Simulation summary

| formula | space group | system | method | remark | highest zone-center phonon frequency [cm⁻¹] |
|---|---|---|---|---|---|
| GaInS₂ | R3m, rhombohedral | - | r2SCAN+D3(BJ) | without LO-TO splitting | 340 |
| AgAlSe₄Si | I4̄, tetragonal | - | r2SCAN | without LO-TO splitting | 415 |
| AuBa₄Zn | P4/mmm, tetragonal | - | PBEsol | without LO-TO splitting | 110 |
| Ag₃In₂Ni | P3̄m1, trigonal | - | HSE06 | without LO-TO splitting | 158 |
| Cu2InGaSe4 | I-4 | +1% uniaxial strain along [110] | PBEsol | without LO-TO splitting | 231 |
| CaI₆RbSb | P312, trigonal | - | HISS+SOC | without LO-TO splitting | 187 |
| MgSm2Y | P4mm | - | PET-OMat-S (machine-learned potential) | without LO-TO splitting | 200 |
| BHf₃N₂ | Immm, orthorhombic | - | r2SCAN | without LO-TO splitting | 677 |
| V3P | Pm-3n | - | PET-MAD-S 1.6 (machine-learned potential) | without LO-TO splitting | 330 |
| FeMnRu₄Ti₂ | I4/mmm, tetragonal | - | PBEsol | without LO-TO splitting | 306 |
| Zr2TiS5Se | Cm | - | rVV10 | without LO-TO splitting | 322 |
| O₆Sr₂TaTl | Fm3̄m, cubic | - | PET-MAD-S 1.6 (machine-learned potential) | without LO-TO splitting | 869 |
| Ga2AlBAs4 | P-42m | - | r2SCAN | without LO-TO splitting | 521 |
| Mg₃Se₅Zn₂ | I4̄m2, tetragonal | - | r2SCAN+D3(BJ) | without LO-TO splitting | 352 |
| InPtZn | F4̄3m, cubic | - | r2SCAN | without LO-TO splitting | 160 |
| Ba3Mg2As4 | C2/m | at 6 GPa | r2SCAN | without LO-TO splitting | 302 |